DFT results

MgMnAu$_{2}$O$_{6}$ (C2/c), 197Au Mössbauer spectrum | r2SCAN | Mössbauer quadrupole splitting of gold: -0.82 mm/s | electric field gradient V$_{zz}$ at Au: -7.42 ×10²¹ V/m² | EFG asymmetry parameter η at the Au site: 0.54
bilayer with zirconium nitride bromide on top of bismuth telluride | HSE06 with a spin-orbit shift | calculated energy gap of Bi$_{2}$Te$_{3}$: 0.439 eV | calculated energy gap of ZrNBr: 2.579 eV